## Si2N2O (#36), pair made of substitutional B on the Si site and an O vacancy, lowest-energy configuration for each charge state
DFT-HSE06 results
remark: not checked against measurements
lowest principal value of the force dipole tensor at defect charge q = +1, Fermi level at the top of the valence band (positive when it dilates the crystal): -6.3 eV
intermediate principal component of the defect elastic dipole in charge state +1, Fermi energy at the valence-band maximum, positive for a defect that expands the host: -3.2 eV
largest elastic dipole eigenvalue at charge +1, Fermi energy at the valence-band maximum (positive if the lattice expands): -0.3 eV

## hexagonal La2O3, pair made of substitutional F on the O site and substitutional Ge on the La site, lowest-energy configuration for each charge state
DFT-r2SCAN results
remark: not checked against measurements
lowest eigenvalue of the elastic dipole tensor in charge state 0 (positive for lattice expansion): -0.1 eV
median of the three elastic dipole tensor eigenvalues for the defect with charge 0 (positive when the crystal tends to expand): 0.8 eV
P_1 in the 0 charge state (elastic dipole principal values ordered P_1 ≥ P_2 ≥ P_3, positive for dilatation of the crystal): 5.0 eV

## GaAs, pair made of substitutional Si on the As site and an As vacancy, lowest-energy configuration for each charge state
DD-r2SCAN results
remark: the pair may not be bound
lowest principal value of the force dipole tensor at defect charge q = -2, Fermi level at the top of the valence band (positive when it dilates the crystal): -18.0 eV
intermediate principal component of the defect elastic dipole in charge state -2, Fermi energy at the valence-band maximum, positive for a defect that expands the host: -16.5 eV
largest elastic dipole eigenvalue at charge -2, Fermi energy at the valence-band maximum (positive if the lattice expands): -1.5 eV

## InP, interstitial Hf atom, lowest-energy state along the hop path
DFT-r2SCAN results
remark: this method missed its lab check
lowest principal value of the force dipole tensor at defect charge q = +2, Fermi level at the top of the valence band (positive when it dilates the crystal): 9.8 eV
intermediate principal component of the defect elastic dipole in charge state +2, Fermi energy at the valence-band maximum, positive for a defect that expands the host: 12.9 eV
largest elastic dipole eigenvalue at charge +2, Fermi energy at the valence-band maximum (positive if the lattice expands): 15.0 eV

## α-quartz SiO2 (P3221), Ge on Si's site next to interstitial Li, in its lowest form at each charge
DFT-r2SCAN results
remark: not checked against measurements
lowest principal value of the force dipole tensor at defect charge q = +1, Fermi level at the top of the valence band (positive when it dilates the crystal): 0.3 eV
intermediate principal component of the defect elastic dipole in charge state +1, Fermi energy at the valence-band maximum, positive for a defect that expands the host: 1.3 eV
largest elastic dipole eigenvalue at charge +1, Fermi energy at the valence-band maximum (positive if the lattice expands): 3.2 eV

## wurtzite BeO (P63mc), interstitial Zn, in the lowest form on its migration path
DFT-r2SCAN results
remark: a rival form or path lies close; not checked against measurements
lowest eigenvalue of the elastic dipole tensor in charge state 0 (positive for lattice expansion): 20.2 eV
median of the three elastic dipole tensor eigenvalues for the defect with charge 0 (positive when the crystal tends to expand): 25.1 eV
P_1 in the 0 charge state (elastic dipole principal values ordered P_1 ≥ P_2 ≥ P_3, positive for dilatation of the crystal): 43.4 eV

## GaN, pair made of substitutional Ge on the Ga site and substitutional Mn on the Ga site, lowest-energy configuration for each charge state
DFT-r2SCAN results
remark: the pair may not be bound; not checked against measurements
lowest principal value of the force dipole tensor at defect charge q = +2, Fermi level at the top of the valence band (positive when it dilates the crystal): -6.5 eV
intermediate principal component of the defect elastic dipole in charge state +2, Fermi energy at the valence-band maximum, positive for a defect that expands the host: 0.5 eV
largest elastic dipole eigenvalue at charge +2, Fermi energy at the valence-band maximum (positive if the lattice expands): 6.6 eV

## monoclinic ZrO2 (P21/c), C on O's site next to Sc on Zr's site, in its lowest form at each charge
DFT-r2SCAN results
remark: the pair may not be bound; not checked against measurements
lowest principal value of the force dipole tensor at defect charge q = -3, Fermi level at the top of the valence band (positive when it dilates the crystal): 5.7 eV
intermediate principal component of the defect elastic dipole in charge state -3, Fermi energy at the valence-band maximum, positive for a defect that expands the host: 8.2 eV
largest elastic dipole eigenvalue at charge -3, Fermi energy at the valence-band maximum (positive if the lattice expands): 20.7 eV

## m-HfO2, interstitial Ni atom, lowest-energy configuration for each charge state
DFT-r2SCAN results
remark: not checked against measurements
lowest principal value of the force dipole tensor at defect charge q = +2, Fermi level at the top of the valence band (positive when it dilates the crystal): 2.5 eV
intermediate principal component of the defect elastic dipole in charge state +2, Fermi energy at the valence-band maximum, positive for a defect that expands the host: 9.0 eV
largest elastic dipole eigenvalue at charge +2, Fermi energy at the valence-band maximum (positive if the lattice expands): 10.6 eV

## beta-Ga2O3, pair made of substitutional S on the O site and substitutional Zn on the Ga site, lowest-energy configuration for each charge state
DFT-HSE06 results
remark: not checked against measurements
lowest principal value of the force dipole tensor at defect charge q = +3, Fermi level at the top of the valence band (positive when it dilates the crystal): 12.4 eV
intermediate principal component of the defect elastic dipole in charge state +3, Fermi energy at the valence-band maximum, positive for a defect that expands the host: 22.6 eV
largest elastic dipole eigenvalue at charge +3, Fermi energy at the valence-band maximum (positive if the lattice expands): 39.1 eV

## Si, pair made of a substitutional Pd impurity and an interstitial H atom, lowest-energy configuration for each charge state
DFT-r2SCAN results
lowest eigenvalue of the elastic dipole tensor in charge state 0 (positive for lattice expansion): -7.5 eV
median of the three elastic dipole tensor eigenvalues for the defect with charge 0 (positive when the crystal tends to expand): 1.3 eV
P_1 in the 0 charge state (elastic dipole principal values ordered P_1 ≥ P_2 ≥ P_3, positive for dilatation of the crystal): 8.2 eV

## AlN, pair made of substitutional Sc on the Al site and substitutional Ti on the Al site, lowest-energy configuration for each charge state
DFT-r2SCAN results
remark: not checked against measurements
lowest principal value of the force dipole tensor at defect charge q = +1, Fermi level at the top of the valence band (positive when it dilates the crystal): 12.0 eV
intermediate principal component of the defect elastic dipole in charge state +1, Fermi energy at the valence-band maximum, positive for a defect that expands the host: 12.7 eV
largest elastic dipole eigenvalue at charge +1, Fermi energy at the valence-band maximum (positive if the lattice expands): 14.0 eV

## 4H-SiC, pair made of substitutional Mg on the Si site and a C vacancy, lowest-energy configuration for each charge state
DFT-HSE06 results
remark: not checked against measurements
lowest principal value of the force dipole tensor at defect charge q = -1, Fermi level at the top of the valence band (positive when it dilates the crystal): -1.5 eV
intermediate principal component of the defect elastic dipole in charge state -1, Fermi energy at the valence-band maximum, positive for a defect that expands the host: 3.0 eV
largest elastic dipole eigenvalue at charge -1, Fermi energy at the valence-band maximum (positive if the lattice expands): 17.2 eV

## cubic Sc2O3, pair made of substitutional Mg on the Sc site and substitutional Zr on the Sc site, lowest-energy configuration for each charge state
DFT-HSE06 results
remark: not checked against measurements
lowest eigenvalue of the elastic dipole tensor in charge state 0 (positive for lattice expansion): -0.5 eV
median of the three elastic dipole tensor eigenvalues for the defect with charge 0 (positive when the crystal tends to expand): -0.2 eV
P_1 in the 0 charge state (elastic dipole principal values ordered P_1 ≥ P_2 ≥ P_3, positive for dilatation of the crystal): 0.8 eV

## Ge, substitutional Ni impurity, lowest-energy configuration for each charge state
DFT-HSE06 results
remark: the spin is unsure
lowest principal value of the force dipole tensor at defect charge q = -1, Fermi level at the top of the valence band (positive when it dilates the crystal): -9.0 eV
intermediate principal component of the defect elastic dipole in charge state -1, Fermi energy at the valence-band maximum, positive for a defect that expands the host: -3.1 eV
largest elastic dipole eigenvalue at charge -1, Fermi energy at the valence-band maximum (positive if the lattice expands): 3.3 eV

## zinc-blende ZnS (F-43m), Al on Zn's site next to Na on Zn's site, in its lowest form at each charge
DFT-r2SCAN results
remark: not checked against measurements
lowest eigenvalue of the elastic dipole tensor in charge state 0 (positive for lattice expansion): 5.7 eV
median of the three elastic dipole tensor eigenvalues for the defect with charge 0 (positive when the crystal tends to expand): 5.9 eV
P_1 in the 0 charge state (elastic dipole principal values ordered P_1 ≥ P_2 ≥ P_3, positive for dilatation of the crystal): 7.0 eV

## HfSiO4 (I41/amd), interstitial Ag, in the lowest form on its migration path
DFT-r2SCAN results
remark: a rival form or path lies close; the supercell may bias an open shell's anisotropy; not checked against measurements
lowest eigenvalue of the elastic dipole tensor in charge state 0 (positive for lattice expansion): 13.9 eV
median of the three elastic dipole tensor eigenvalues for the defect with charge 0 (positive when the crystal tends to expand): 20.5 eV
P_1 in the 0 charge state (elastic dipole principal values ordered P_1 ≥ P_2 ≥ P_3, positive for dilatation of the crystal): 27.7 eV

## rhombohedral LaAlO3 (#167), interstitial P atom, lowest-energy state along the hop path
DFT-HSE06 results
remark: rough, as the host's stress is far from linear; depends on the cell's size; a rival form or path lies close; not checked against measurements
lowest principal value of the force dipole tensor at defect charge q = -1, Fermi level at the top of the valence band (positive when it dilates the crystal): 27.1 eV
intermediate principal component of the defect elastic dipole in charge state -1, Fermi energy at the valence-band maximum, positive for a defect that expands the host: 35.0 eV
largest elastic dipole eigenvalue at charge -1, Fermi energy at the valence-band maximum (positive if the lattice expands): 52.0 eV

## β-Si3N4 (P63/m), C on Si's site next to Ti on Si's site, in its lowest form at each charge
DD-r2SCAN results
remark: the supercell may bias an open shell's anisotropy; not checked against measurements
lowest principal value of the force dipole tensor at defect charge q = +1, Fermi level at the top of the valence band (positive when it dilates the crystal): -4.6 eV
intermediate principal component of the defect elastic dipole in charge state +1, Fermi energy at the valence-band maximum, positive for a defect that expands the host: -2.9 eV
largest elastic dipole eigenvalue at charge +1, Fermi energy at the valence-band maximum (positive if the lattice expands): 17.1 eV

## CuAu-type In0.5Ga0.5As, interstitial Br atom, ordered alloy, at the energy minimum of the migration path
DFT-HSE06 results
remark: not checked against measurements
lowest principal value of the force dipole tensor at defect charge q = -1, Fermi level at the top of the valence band (positive when it dilates the crystal): 0.2 eV
intermediate principal component of the defect elastic dipole in charge state -1, Fermi energy at the valence-band maximum, positive for a defect that expands the host: 8.2 eV
largest elastic dipole eigenvalue at charge -1, Fermi energy at the valence-band maximum (positive if the lattice expands): 23.5 eV

## cassiterite (SnO2), substitutional Sc on the Sn site, lowest-energy configuration for each charge state
HSEsol results
remark: the supercell may bias an open shell's anisotropy; not checked against measurements
lowest principal value of the force dipole tensor at defect charge q = +1, Fermi level at the top of the valence band (positive when it dilates the crystal): -2.5 eV
intermediate principal component of the defect elastic dipole in charge state +1, Fermi energy at the valence-band maximum, positive for a defect that expands the host: 5.9 eV
largest elastic dipole eigenvalue at charge +1, Fermi energy at the valence-band maximum (positive if the lattice expands): 12.7 eV

## ordered Hf0.5Zr0.5O2 (#7), pair made of substitutional Mg on the Hf site and substitutional Y on the Zr site, ordered alloy, ground-state structure in each charge state
DFT-r2SCAN results
remark: not checked against measurements
lowest principal value of the force dipole tensor at defect charge q = -1, Fermi level at the top of the valence band (positive when it dilates the crystal): 1.8 eV
intermediate principal component of the defect elastic dipole in charge state -1, Fermi energy at the valence-band maximum, positive for a defect that expands the host: 9.5 eV
largest elastic dipole eigenvalue at charge -1, Fermi energy at the valence-band maximum (positive if the lattice expands): 18.7 eV

## GaSb, pair made of substitutional B on the Ga site and a Ga vacancy, lowest-energy state along the hop path
DFT-HSE06 results
remark: not checked against measurements
lowest principal value of the force dipole tensor at defect charge q = -3, Fermi level at the top of the valence band (positive when it dilates the crystal): -15.9 eV
intermediate principal component of the defect elastic dipole in charge state -3, Fermi energy at the valence-band maximum, positive for a defect that expands the host: -15.7 eV
largest elastic dipole eigenvalue at charge -3, Fermi energy at the valence-band maximum (positive if the lattice expands): -13.5 eV

## α-Al2O3, pair made of substitutional Y on the Al site and an O vacancy, lowest-energy configuration for each charge state
DD-r2SCAN results
remark: the supercell may bias an open shell's anisotropy; not checked against measurements
lowest principal value of the force dipole tensor at defect charge q = +1, Fermi level at the top of the valence band (positive when it dilates the crystal): 12.8 eV
intermediate principal component of the defect elastic dipole in charge state +1, Fermi energy at the valence-band maximum, positive for a defect that expands the host: 16.5 eV
largest elastic dipole eigenvalue at charge +1, Fermi energy at the valence-band maximum (positive if the lattice expands): 19.4 eV